Computed values

Within DFT-r2SCAN, Cu2HgGeSeS3 (Cm) is found to have a mean phonon frequency of 177 cm^-1, a Debye temperature from the mean lattice vibrational frequency of 340 K, a maximum phonon gap of 38 cm^-1, a zero-point vibrational energy (ZPVE) of 33.0 meV atom⁻¹ and an isochoric specific heat capacity (298 K) of 0.321 J/g·K.

Within DFT-r2SCAN, La4N2S3 (C2/c) is found to have an average on-site force constant of La of 154 N/m, an average on-site force constant of N of 148 N/m and an average on-site force constant of S of 76 N/m.